DFT results

Within GGA-PBEsol, the point defect Fe_Ni in CaNi2Cu4 [I4/mmm] (substituted fraction x = 1/8) is found to have a ΔE_sub of 0.44 eV.

The point defect H_O (site 2 of 3) in CaSeO3 [P21/c] (substituted fraction x = 1/24) was studied in SevenNet-0 (machine-learned potential), where its ΔE_sub equals 2.73 eV.

Within OFR2, Ge substituting for Pt in Pt2Si3 [P63/mmc] (1 in 12) (remark: doubtful: it includes the strain energy of another functional's geometry) is found to have a ΔE_sub of 2.49 eV.

Within HSE, the point defect Mg_Cu in Cu3N [Pm-3m] (substituted fraction x = 1/24) (remark: doubtful: it includes the strain energy of another functional's geometry) is found to have a ΔE_sub of -0.11 eV.